[ωB97M-V/SMD//B3LYP-D4] the aqueous cleavage of the Ti-O bond of Ti(OH)3-OTi(OH)3 (a cluster model of TiO2) by two HF, 3 further explicit waters, etchant at 1 mol/L, its parts already together, an alternative to the lowest path found, a path on which the metal first binds the new group (remark: this method missed its lab check; the metal has fewer neighbors than in many solids, so may react far more easily than its film; the metal may hold too few waters; ωB97M-V's barriers on metals are below measured ones; forms with a further bridge, which can be much lower, were left out): Gibbs energy barrier at 25 °C (largest rise from the reactants or any minimum reached first) = 54.4 kJ/mol
[r²SCAN-D4/SMD//B3LYP-D4] Ti(OH)₃-NH₂ + HCl reaction in water (Ti–N cleavage, cluster model of an oxidized Ti nitride surface), via initial addition of the incoming ligand to the metal, 1 M etchant as a preformed complex, 3 added explicit waters (remark: this method missed its lab check; the metal has fewer neighbors than in many solids, so may react far more easily than its film; the metal may hold too few waters; ωB97M-V's barriers on metals are below measured ones): Gibbs energy barrier at 25 °C (largest rise from the reactants or any minimum reached first) = 39.1 kJ/mol, log10 of the Eyring rate per bond in s⁻¹ (25 °C, 1 mol/L of preassociated etchant) = 5.9
[ωB97M-V/SMD//B3LYP-D4] reaction of Si(OH)₃-OH with water, assisted by HF, that cleaves its Si-O bond in aqueous solution, 3 additional explicit H₂O, etchant at 1 mol L⁻¹, alternative pathway (associative) rather than the lowest found (remark: this method missed its lab check): Gibbs energy barrier at 25 °C (largest rise from the reactants or any minimum reached first) = 84.0 kJ/mol
[ωB97M-V/C-PCM//B3LYP-D4] the aqueous cleavage of the Si-N bond of Si(NH2)3-NH2 (a cluster model of silicon nitride) by OH⁻, 1 further explicit water, etchant at 1 mol/L, associative path (remark: this method missed its lab check; with so few waters the barrier may be far off; ωB97M-V's Si-N barriers are far below those from measured etch rates): Gibbs energy barrier at 25 °C (largest rise from the reactants or any minimum reached first) = 49.9 kJ/mol, log10 of the Eyring rate per bond in s⁻¹ (25 °C, 1 mol/L of etchant) = 4.1
[ωB97M-V/SMD//B3LYP-D4] WO₂(OH)–OWO₂OH + H2O (aqueous W–O cleavage, WO₃ cluster model), hydrolysis, 1 extra explicit water, pure water (remark: this method missed its lab check; the metal has fewer neighbors than in many solids, so may react far more easily than its film; the metal may hold too few waters; ωB97M-V's barriers on metals are below measured ones; forms with a further bridge, which can be much lower, were left out): Gibbs energy barrier at 25 °C (largest rise from the reactants or any minimum reached first) = 34.2 kJ/mol, log10 of the Eyring rate per bond in s⁻¹ (25 °C, in pure water) = 6.8
[ωB97M-V/SMD//B3LYP-D4] Si–N bond cleavage in water of the SiON model cluster Si(OSiH₃)₂(NH₂)–NHSiH₃ by OH⁻ accompanied by N(CH₃)₄⁺, 3 more waters included explicitly, 1 mol dm⁻³ etchant with its components already associated, proceeds associatively, not by the lowest path found (remark: this method missed its lab check; ωB97M-V's Si-N barriers are far below those from measured etch rates): Gibbs energy barrier at 25 °C (largest rise from the reactants or any minimum reached first) = 70.3 kJ/mol
[LC-ωPBE-D3(BJ)/SMD//B3LYP-D4] attack of F⁻(aq) that cleaves the Zr–O linkage in ZrF₃–OSi(OH)₃ (a molecular model of zirconium silicate), 3 additional explicit H₂O, etchant at 1 mol L⁻¹, path starting with binding of the new group at the metal center (remark: this method missed its lab check; rough, as its top isn't a saddle; the metal has fewer neighbors than in many solids, so may react far more easily than its film; the metal may hold too few waters; ωB97M-V's barriers on metals are below measured ones; forms with a further bridge, which can be much lower, were left out): Gibbs energy barrier at 25 °C (largest rise from the reactants or any minimum reached first) = 50.7 kJ/mol, log10 of the Eyring rate per bond in s⁻¹ (25 °C, 1 mol/L of etchant) = 3.9
[PBE0-D3(BJ)/SMD//B3LYP-D4] Si-O scission by OH⁻(aq) in Si(OH)₃-OSn(OH)₃ (Sn silicate cluster), explicit solvation by 3 further H2O, 1 mol dm⁻³ etchant, by an associative mechanism (remark: this method missed its lab check; the metal has fewer neighbors than in many solids, so may react far more easily than its film; the metal may hold too few waters; forms with a further bridge, which can be much lower, were left out): Gibbs energy barrier at 25 °C (largest rise from the reactants or any minimum reached first) = 74.4 kJ/mol, log10 of the Eyring rate per bond in s⁻¹ (25 °C, 1 mol/L of etchant) = -0.2